PdCuNaBr6 (space group R3); r2SCAN+rVV10; density 4.93 g cm⁻³; atomization energy per atom 2.68 eV/atom
Zr2MnCo4Sn (space group I41/amd); GGA-PBE; density 8.27 g cm⁻³; decomposition energy ΔE_d (compound minus competing phases) 42 meV/atom; atomization energy per atom 5.23 eV/atom; DOS(E_F) 0.38 per eV per atom